| compound | space group | method | real relative permittivity (n² − k²) at 633 nm | imaginary part of the dielectric function at 633 nm |
|---|---|---|---|---|
| LuHfH₄ | P4/mmm | DFT-r2SCAN | 1.5 | 11 |
| AuSbTeO₆ | P3̄1c | DFT-r2SCAN | 4.1 | 1.8 |
| Y3Ni4B4C3 | I4/mmm | DFT-r2SCAN | 2.7 | 22 |
| Zr₂Te₃ | C2/m | r2SCAN+rVV10 | 1.9 | 8.5 |
| Y₃GeSe₂ | P3̄m1 | DFT-r2SCAN | 5.4 | 8.7 |
| SrCuSb | I4₁md | r2SCAN+rVV10 | 10 | 20 |
| Ca₅Ga₂Ge₅ | C2/m | DFT-r2SCAN | 6.2 | 21 |
| Mg₂Rh₅B₄ | Fmmm | DFT-r2SCAN | 0.00 | 17 |
| L10 Ni₂FeGa | I4/mmm | DFT-r2SCAN | 4.2 | 22 |
| SrMgPt4 | F-43m | DFT-r2SCAN | -6.5 | 16 |
| Ni₃Pt₄B₂ | C2/m | DFT-r2SCAN | -8.4 | 18 |
| YRh₃B₂ | P6/mmm | DFT-r2SCAN | -2.2 | 16 |